| Formula | Space group | Case | Method | Remark | Result |
|---|---|---|---|---|---|
| Al2InScN4 | #12 | Cd(Al) defect, 1 out of 8 | r2SCAN+rVV10 | - | net magnetic moment of the simulation cell (spin only) 0.996 Bohr magnetons; highest spin moment of any atom 0.136 Bohr magnetons |
| SnZrHf2Se8 | #156 | Al(Sn) defect, 1 out of 4 | r2SCAN+rVV10 | doubtful: the moment doesn't fit the electron count, so bands are partly filled on this k-mesh | net magnetic moment of the simulation cell (spin only) 0.762 Bohr magnetons; highest spin moment of any atom 0.089 Bohr magnetons |
| CuCo3Mg2O8 | #160 | Cu(Mg)^{0} defect (4-fold site), supercell of 28 atoms | DFT-r2SCAN | - | net magnetic moment of the simulation cell (spin only) 5 Bohr magnetons; highest spin moment of any atom 0.579 Bohr magnetons |
| Hf3TaMn4 | P4/mmm | Bi substituting for Ta, 1 in 4 | r2SCAN+rVV10 | doubtful | net magnetic moment of the simulation cell (spin only) 18.73 Bohr magnetons |
| MnMg11B4N12 | #139 | middle dopant pair | DFT-r2SCAN | - | net magnetic moment of the simulation cell (spin only) 10 Bohr magnetons; highest spin moment of any atom 3.980 Bohr magnetons; pairwise interaction energy ΔE_int (positive = repulsive) 0.142 eV |
| Li4MoO5 | P-1 | Br substituting for O (site 2 of 5), 1 in 20 | DFT-PBEsol | - | net magnetic moment of the simulation cell (spin only) 1 Bohr magnetons |
| clausthalite (PbSe) | - | Ti(Pb) defect, 1 out of 16 | WC | doubtful: the moment doesn't fit the electron count, so bands are partly filled on this k-mesh | net magnetic moment of the simulation cell (spin only) 1 Bohr magnetons; highest spin moment of any atom 1.190 Bohr magnetons |
| TiO2-II | #60 | Co(Ti) defect, x_Co = 25% | r2SCAN+rVV10 | doubtful: the run may have ended in a false, metastable or unconverged electronic or spin state | net magnetic moment of the simulation cell (spin only) 5 Bohr magnetons; highest spin moment of any atom 3.166 Bohr magnetons |
| Sc2GeSb2Te7 | #164 | Br(Te) defect (next to 3 Sc), 1 out of 21 | rVV10 | doubtful | net magnetic moment of the simulation cell (spin only) 0.994 Bohr magnetons; highest spin moment of any atom 0.203 Bohr magnetons |
| MgSeO4 | #82 | vanadium-for-Se substitution, 1 out of 8 | BLYP | - | net magnetic moment of the simulation cell (spin only) 1 Bohr magnetons; highest spin moment of any atom 0.256 Bohr magnetons |
| SnKSb | #186 | Sb(i)^{0} defect, supercell of 24 atoms | r2SCAN+rVV10 | doubtful: the moment doesn't fit the electron count, so bands are partly filled on this k-mesh | net magnetic moment of the simulation cell (spin only) 0.518 Bohr magnetons; highest spin moment of any atom 0.100 Bohr magnetons |
| CsRbAg2HfSe4 | P2 | Bi substituting for Hf, 1 in 4 | DFT (LDA) | - | net magnetic moment of the simulation cell (spin only) 1.002 Bohr magnetons; highest spin moment of any atom 0.116 Bohr magnetons |
| Au4FBr3 | #35 | Pt(Au) defect (next to 2 Br), 1 out of 16 | mBEEF | doubtful | net magnetic moment of the simulation cell (spin only) 0.334 Bohr magnetons; highest spin moment of any atom 0.120 Bohr magnetons |
| K2HTiF7 | #11 | O(F) defect (site 2 of 5), 1 out of 28 | DFT-r2SCAN | - | net magnetic moment of the simulation cell (spin only) 1 Bohr magnetons |
| Al3GaAs4 | #160 | Pb(Al) defect (site 4 of 6), 1 out of 18 | DFT (LDA) | doubtful | net magnetic moment of the simulation cell (spin only) 0.248 Bohr magnetons; highest spin moment of any atom 0.052 Bohr magnetons |
| HfNb3O6 | R-3 | Ta substituting for Hf, 1 in 4 | DFT-r2SCAN | - | net magnetic moment of the simulation cell (spin only) 1 Bohr magnetons; highest spin moment of any atom 0.068 Bohr magnetons |
| AlIn7P4As4 | #6 | Vac(In)^{0} defect (site 7 of 7), supercell of 32 atoms | DFT-r2SCAN | doubtful: the moment doesn't fit the electron count, so bands are partly filled on this k-mesh | net magnetic moment of the simulation cell (spin only) 1.556 Bohr magnetons; highest spin moment of any atom 0.349 Bohr magnetons |
| Cr2Si2O7 | C2/m | Sn substituting for Cr, 1 in 6 | DFT-r2SCAN | not the ground state; doubtful | net magnetic moment of the simulation cell (spin only) 14 Bohr magnetons |
| La2BaO4 | #63 | P(O) defect (next to 2 Ba and 2 La), x_P = 12.5% | r2SCAN+D3(BJ) | doubtful | net magnetic moment of the simulation cell (spin only) 0.143 Bohr magnetons; highest spin moment of any atom 0.099 Bohr magnetons |
| M-carbon (C) | C2/m | neutral C vacancy (site 3 of 4), 32-atom cell | DFT-PBEsol | - | net magnetic moment of the simulation cell (spin only) 2 Bohr magnetons; highest spin moment of any atom 0.256 Bohr magnetons |
| BiTa3K4O12 | #229 | Ti(Ta) defect, 1 out of 6 | BEEF-vdW | doubtful | net magnetic moment of the simulation cell (spin only) 0.000 Bohr magnetons; highest spin moment of any atom 0.001 Bohr magnetons |
| TaSr2N3 | #15 | Se(N) defect (site 1 of 4), 1 out of 12 | mTASK | - | net magnetic moment of the simulation cell (spin only) 1.001 Bohr magnetons; highest spin moment of any atom 0.366 Bohr magnetons |
| MgC2 | #136 | Cu(Mg) defect, 1 out of 16 | PBEsol+SOC | - | net magnetic moment of the simulation cell (spin only) 0.997 Bohr magnetons; highest spin moment of any atom 0.463 Bohr magnetons; magnitude of the largest atomic orbital magnetic moment 0.034 Bohr magnetons |
| SrRuP2O8 | C2/m | N substituting for O (site 1 of 3), 12.5% N | DFT-r2SCAN | - | net magnetic moment of the simulation cell (spin only) 1 Bohr magnetons; highest spin moment of any atom 0.494 Bohr magnetons |
| CsRbCdHgSb2 | P3m1 | Ga substituting for Hg, 1 in 4 | DFT-r2SCAN | doubtful: the moment doesn't fit the electron count, so bands are partly filled on this k-mesh | net magnetic moment of the simulation cell (spin only) 0.778 Bohr magnetons; highest spin moment of any atom 0.144 Bohr magnetons |
| SnIn2SrO6 | #146 | In(Sn)^{0} defect, supercell of 40 atoms | DFT-r2SCAN | - | net magnetic moment of the simulation cell (spin only) 1 Bohr magnetons; highest spin moment of any atom 0.192 Bohr magnetons |
| matlockite-type BaFBr | #129 | Se(Br) defect, 1 out of 8 | DFT (LDA) | - | net magnetic moment of the simulation cell (spin only) 1 Bohr magnetons; highest spin moment of any atom 0.794 Bohr magnetons |
| Zn2SiO4 | #122 | Pt(Si) defect, 1 out of 4 | TASK | - | net magnetic moment of the simulation cell (spin only) 1.998 Bohr magnetons; highest spin moment of any atom 0.976 Bohr magnetons |
| Ag3CrS4 | #121 | Vac(Cr)^{0} defect, supercell of 32 atoms | DFT-r2SCAN | doubtful | net magnetic moment of the simulation cell (spin only) 1.178 Bohr magnetons |
| LuSBr | Pmmn | P substituting for S, 1 in 8 | r2SCAN+D3(BJ)-ATM | - | net magnetic moment of the simulation cell (spin only) 1 Bohr magnetons; highest spin moment of any atom 0.538 Bohr magnetons |
| CuAl2O4 | Fddd | Ge substituting for Cu, 1 in 4 | HSEsol | - | net magnetic moment of the simulation cell (spin only) 1 Bohr magnetons |
| RhHgF6 | #148 | Au(Hg) defect, 1 out of 4 | DFT-r2SCAN | - | net magnetic moment of the simulation cell (spin only) 5 Bohr magnetons; highest spin moment of any atom 0.863 Bohr magnetons |